First-principles data

Calculations on La₃In₇ (Cmmm, no. 65) with DFT (r2SCAN) (remark: metallic, and in good metals electrons carry most of the heat) yield a ratio of bulk modulus to shear modulus of 1.87, a longitudinal speed of sound of 3.35 km/s, a transverse sound velocity of 1.87 km/s, an average elastic wave velocity vm of 2.08 km/s, a Debye temperature of 205 K and a κph,min of 0.43 W m⁻¹ K⁻¹. With DFT (r2SCAN), we obtain for ilmenite-type lithium metaarsenate (R-3, no. 148) a ratio of bulk modulus to shear modulus of 1.97, a longitudinal speed of sound of 6.22 km/s, a transverse sound velocity of 3.42 km/s, an average elastic wave velocity vm of 3.82 km/s, a Debye temperature of 537 K and a κph,min of 1.6 W m⁻¹ K⁻¹. With DFT (r2SCAN), we obtain for ordered Mg₀.₉₃₇₅Zn₀.₀₆₂₅O (P4/mmm, no. 123) a ratio of bulk modulus to shear modulus of 1.30, a longitudinal speed of sound of 9.46 km/s, a transverse sound velocity of 5.83 km/s, an average elastic wave velocity vm of 6.44 km/s, a Debye temperature of 911 K and a κph,min of 2.7 W m⁻¹ K⁻¹. Calculations on Mg₂Fe₃Sn (R-3m, no. 166) with DFT (r2SCAN) (remark: metallic, and in good metals electrons carry most of the heat) yield a ratio of bulk modulus to shear modulus of 1.72, a longitudinal speed of sound of 5.33 km/s, a transverse sound velocity of 3.05 km/s, an average elastic wave velocity vm of 3.39 km/s, a Debye temperature of 396 K and a κph,min of 0.98 W m⁻¹ K⁻¹. With DFT (r2SCAN), we obtain for SrSc(PO₄)₂ (C2/m, no. 12) a ratio of bulk modulus to shear modulus of 2.34, a longitudinal speed of sound of 5.49 km/s, a transverse sound velocity of 2.86 km/s, an average elastic wave velocity vm of 3.20 km/s, a Debye temperature of 397 K and a κph,min of 1.1 W m⁻¹ K⁻¹. Calculations on Cs₂PtH₆ (Fm-3m, no. 225) with DFT (r2SCAN) yield a ratio of bulk modulus to shear modulus of 2.57, a longitudinal speed of sound of 2.23 km/s, a transverse sound velocity of 1.13 km/s, an average elastic wave velocity vm of 1.27 km/s, a Debye temperature of 139 K and a κph,min of 0.34 W m⁻¹ K⁻¹. With DFT (r2SCAN), we obtain for CaPt6Ga4 (P-6m2) (remark: metallic, and in good metals electrons carry most of the heat) a ratio of bulk modulus to shear modulus of 3.31, a longitudinal speed of sound of 4.18 km/s, a transverse sound velocity of 1.94 km/s, an average elastic wave velocity vm of 2.19 km/s, a Debye temperature of 256 K and a κph,min of 0.69 W m⁻¹ K⁻¹. With DFT (r2SCAN), we obtain for La₂Ti₃O₉ (P-1, no. 2) a ratio of bulk modulus to shear modulus of 3.36, a longitudinal speed of sound of 6.02 km/s, a transverse sound velocity of 2.78 km/s, an average elastic wave velocity vm of 3.13 km/s, a Debye temperature of 394 K and a κph,min of 1.2 W m⁻¹ K⁻¹. Calculations on AgZr₂TeO₈ (C2/m, no. 12) with DFT (r2SCAN) yield a ratio of bulk modulus to shear modulus of 2.71, a longitudinal speed of sound of 6.85 km/s, a transverse sound velocity of 3.40 km/s, an average elastic wave velocity vm of 3.82 km/s, a Debye temperature of 490 K and a κph,min of 1.4 W m⁻¹ K⁻¹. With DFT (r2SCAN), we obtain for CdGeAsP (Cc, no. 9) a ratio of bulk modulus to shear modulus of 1.94, a longitudinal speed of sound of 4.73 km/s, a transverse sound velocity of 2.62 km/s, an average elastic wave velocity vm of 2.92 km/s, a Debye temperature of 302 K and a κph,min of 0.67 W m⁻¹ K⁻¹. Calculations on Ba₂Sc₂O₅ (Pnma, no. 62) with DFT (r2SCAN) yield a ratio of bulk modulus to shear modulus of 2.11, a longitudinal speed of sound of 5.91 km/s, a transverse sound velocity of 3.18 km/s, an average elastic wave velocity vm of 3.55 km/s, a Debye temperature of 417 K and a κph,min of 1.1 W m⁻¹ K⁻¹. Calculations on Hf₄IrPt₃ (Pmm2, no. 25) with DFT (r2SCAN) (remark: metallic, and in good metals electrons carry most of the heat) yield a ratio of bulk modulus to shear modulus of 3.64, a longitudinal speed of sound of 3.96 km/s, a transverse sound velocity of 1.77 km/s, an average elastic wave velocity vm of 2.00 km/s, a Debye temperature of 225 K and a κph,min of 0.60 W m⁻¹ K⁻¹. With r2SCAN+rVV10, we obtain for C₁₄H₉Cl₂N (P-1, no. 2) a ratio of bulk modulus to shear modulus of 2.80, a longitudinal speed of sound of 3.36 km/s, a transverse sound velocity of 1.65 km/s, an average elastic wave velocity vm of 1.86 km/s, a Debye temperature of 252 K and a κph,min of 0.77 W m⁻¹ K⁻¹. With DFT (r2SCAN), we obtain for NiAs-type manganese(II) telluride a ratio of bulk modulus to shear modulus of 2.16, a longitudinal speed of sound of 3.76 km/s, a transverse sound velocity of 2.01 km/s, an average elastic wave velocity vm of 2.24 km/s, a Debye temperature of 230 K and a κph,min of 0.51 W m⁻¹ K⁻¹. In the lab, it shows a longitudinal speed of sound of 3.32 km/s (hexagonal, 306 K, in 40 kOe magnetic field), a transverse speed of sound of 1.73 km/s (hexagonal, 321 K, in 40 kOe magnetic field) and a Debye temperature of 160 K (hexagonal). Calculations on LiCaCrF₆ (P-31c, no. 163) with r2SCAN+U yield a ratio of bulk modulus to shear modulus of 2.08, a longitudinal speed of sound of 5.99 km/s, a transverse sound velocity of 3.24 km/s, an average elastic wave velocity vm of 3.62 km/s, a Debye temperature of 468 K and a κph,min of 1.3 W m⁻¹ K⁻¹. With DFT (r2SCAN), we obtain for La₂PdCu₄Ge₃ (P-4m2, no. 115) (remark: metallic, and in good metals electrons carry most of the heat) a ratio of bulk modulus to shear modulus of 2.74, a longitudinal speed of sound of 4.47 km/s, a transverse sound velocity of 2.22 km/s, an average elastic wave velocity vm of 2.49 km/s, a Debye temperature of 282 K and a κph,min of 0.72 W m⁻¹ K⁻¹.